DFT results

When the reaction Ru(chd)(CO)* → Ru(chd)* + CO* on Al-terminated RuAl(100) (chd: 1,3-cyclohexadiene) is calculated with rev-vdW-DF2 (remark: this method missed its lab check; the saddle has no imaginary mode on a rigid slab), the activation barrier relative to the adsorbed reactant is 1.60 eV.
We ran ωB97X-D3(BJ) on the insertion channel of the gas-phase SiF2 + SiHCl3 reaction leading to SiHCl2SiClF2 and found that its Hirshfeld charge on the less positive Si at the reaction site in the product is 0.27 e and its Hirshfeld charge on the more positive Si at the reaction site in the product is 0.40 e.
When the reaction CH3S* → CH3* + S* at a full inhibitor layer of methanethiol (bound by MeSH → CH3S* + ½ H2; 6.3 per nm²) on bare Ru(0001) (1.57 nm² cell) is calculated with transition-state theory on rev-vdW-DF2//r²SCAN+rVV10 (remark: r2SCAN+rVV10 missed its lab check on layers' densities and losses), the Arrhenius activation energy of the forward reaction at 250 °C is 0.58 eV, the log10(kf/s⁻¹) at 250 °C is 7.1 and the log10 of the site-normalised forward rate (s⁻¹) at 250 °C, reverse step neglected is 7.1.
When bulk GaAs (F-43m) in which S substitutes for 6.25% of the As (N_S = 1.4×10²¹ cm⁻³) (non-SOC calculation, ordered array of neutral impurities, host at its undoped r2SCAN lattice constants) is calculated with TASK on r²SCAN geometries (remark: not checked against measurements; the Fermi level is uncertain; the sampled k-points may miss some valleys), the EF − EC is 0.879 eV.
We ran r²SCAN+rVV10 on the band of the Ga-N stretch of NH2 bonded to Ga (mixed with the antisymmetric Ga-N stretch of NH bonded to three Ga; skeletal bend at NH bonded to three Ga; 6 modes per cell) on GaN(10-10) surface with each top-layer Ga capped by one NH2 and each top-layer N by one H (1.0 nm² supercell) and found that its ω_harm (intensity-weighted mean) is 616 1/cm and its ω_harm (D in place of H) is 590 1/cm.
We ran r²SCAN-D4//ωB97X-D3(BJ) on the reactant complex (RC) for the ligand-exchange reaction TaBr5 + Al(C2H5)3 → Ta(C2H5)Br4 + Al(C2H5)2Br in the gas phase (spin multiplicity 1) (remark: not checked against measurements) and found that its enthalpy relative to the separated reactants at 298 K is -34.8 kJ/mol.
When a Zn atom (bonded to 4 O; 3.88 Å from the defect) at an O vacancy (charge 0; the missing O was bonded to 1 Ga and 2 Zn; nearest metals Ga at 1.5 Å, Zn at 1.5 Å, Zn at 2.2 Å, Ga at 3.2 Å and Ga at 3.6 Å) in InGaZnO4 in the amorphous state is calculated with r2SCAN (remark: not checked against measurements; a learned potential made the glass; with the core hole its sign may differ), the initial-state zinc 1s core-electron binding energy minus its mean value in the film without defects is -0.11 eV and the initial-state zinc 1s core-electron binding energy minus that of the same atom without the defect is -0.06 eV.
When the band of the rock of CH3 bonded to N (the 4th highest in wavenumber of 5 such; 4 modes per cell) at the reacting site after the step O-H* + SiMe2(NMe2)2 → O-SiMe(NMe2)2* + CH4 on α-cristobalite SiO2(101) slab bearing 4.9 single silanols (≡Si-OH) per square nanometer of surface (1.6 nm² supercell) is calculated with PBEsol (remark: not checked against measurements; the product may have lower forms; rough, from few k-points), the in-plane IR intensity per cell (x + y) is 12 km/mol.
When a single adatom of Mo on W(110) with one quarter of its top-layer sites taken by Au is calculated with transition-state theory on RPBE with r²SCAN+rVV10's prefactor (remark: not checked against measurements; the added element's arrangement is assumed; the prefactor is assumed, and may be tenfold off), the adatom-surface atom exchange rate per path at 25 °C is 0.014 s⁻¹, the adatom-surface atom exchange rate per path at 100 °C is 12 s⁻¹, the adatom-surface atom exchange rate per path at 250 °C is 27000 s⁻¹ and the adatom-surface atom exchange rate per path at 400 °C is 1.9e+06 s⁻¹.
We ran HSE06 on r²SCAN geometries on an O atom (bonded to 2 In and 1 Ga; 3.27 Å from the defect) at interstitial H (charge +1; as a hydroxyl; nearest metals In at 2.7 Å, In at 2.7 Å, In at 2.9 Å, Ga at 2.9 Å and In at 3.0 Å) in amorphous In-Ga-O with In:Ga = 1:1 (remark: such values missed their lab check; a learned potential made the glass) and found that its C_Q(¹⁷O) is 5.69 MHz.
When the reaction SiH3(NSi2H6) → SiH3* + NSi2H6* (opening one of the surface's Si-Si bonds) on Si(100)-2×1:H, with a single H on every dimer atom (1.18 nm² surface unit cell) is calculated with rev-vdW-DF2//r²SCAN+rVV10 (remark: not checked against measurements), the energy of the adsorbed products relative to the separated reactants is -0.09 eV.
We ran RPBE on NiAl [Pm-3m] (in shear on (110) along [1-11], other stresses relaxed) (remark: not checked against measurements) and found that its engineering shear strain at peak shear stress is 35 %.